Simulation summary

* silver antimony disulfide (space group Pnma), at a pressure of 3 GPa: r2SCAN median optical transition energy 3.828 eV
* xenon (space group Im$\bar{3}$m), at a pressure of 0.5 GPa: LDA median optical transition energy 9.660 eV
* chromium disulfide (space group Fmm2): rev-vdW-DF2 median optical transition energy 2.820 eV
* MgGeF6 (space group P-31c): PBEsol median optical transition energy 14.33 eV
* InGa$_3$AsSb$_3$ (space group Amm2): r2SCAN median optical transition energy 3.239 eV
* BaCdO$_2$ (space group P4/nmm), lattice fixed to that of BaZnO$_2$: HSE06+BSE median optical transition energy 7.778 eV
* In$_2$GaAlN$_4$ (space group Amm2), uniaxial strain ε = +1% along [100]: PBEsol median optical transition energy 5.700 eV, strain energy E$_s$ 0.846 meV atom⁻¹, uniaxial stress (tension positive) 2.073 GPa
* Hg$_2$Cd$_6$S$_7$Se (space group P3m1): PBEsol median optical transition energy 4.449 eV
* carbon ditelluride (space group Cmce): r²SCAN+D3(BJ) median optical transition energy 2.377 eV
* NaHSe (space group P4/nmm), on the lattice of NaHS: rev-vdW-DF2 median optical transition energy 6.344 eV
* NaCuSe (space group Cmme), -1% isotropic strain within the (001) plane: PBEsol median optical transition energy 4.644 eV, strain energy E$_s$ 0.292 meV atom⁻¹, mean in-plane stress (negative in compression) -0.197 GPa
* lead(II) titanate (space group R3m), lattice fixed to that of PbHfO$_3$: HSE06 median optical transition energy 7.018 eV
* cubic lead(II) zirconate: PBEsol median optical transition energy 5.685 eV
* Pb$_3$Cl$_2$Br$_4$ (space group P$\bar{3}$m1): LDA median optical transition energy 5.208 eV
* β-SrGeP$_2$O$_8$, ε$_{biax}$ = +2.4% in the (001) plane, all other strains zero: PBEsol median optical transition energy 11.18 eV, strain energy E$_s$ 10.07 meV atom⁻¹, mean in-plane stress (negative in compression) 5.751 GPa
* Sr2BiSbO6 (space group R-3), on the lattice of Ca2BiSbO6: MS2 median optical transition energy 7.426 eV